We ran GGA-PBEsol on TaRu3In2 (P4/mmm, #123) and found that its density of states within about 0.2 eV of the Fermi energy is 0.436 states/eV per atom.
When Zr4W (I4/m, #87) is calculated with GGA-PBEsol, the density of states within about 0.2 eV of the Fermi energy is 1.227 states/eV per atom, the Hill-averaged shear modulus G_H is 41.64 GPa, the isotropic Young's modulus in the Voigt–Reuss–Hill (VRH) scheme is 110.5 GPa, the elastic stiffness coefficient c11 is 154.9 GPa, the elastic stiffness coefficient c12 is 79.73 GPa and the elastic stiffness coefficient c13 is 73.77 GPa.
When ZrIn3 (I4/mmm, #139) is calculated with MS-PBEl, the density of states within about 0.2 eV of the Fermi energy is 0.345 states/eV per atom and the Fermi velocity averaged over the Fermi surface is 6.587 10⁵ m/s.
We ran GGA-PBEsol on GaAl4N2As3 (R3m, #160) (under biaxial strain of +1.5% in the (0001) plane) and found that its density of states within about 0.2 eV of the Fermi energy is 0.060 states/eV per atom, its strain energy E_s is 4.149 meV/atom and its average in-plane stress (tensile positive) is 2.521 GPa.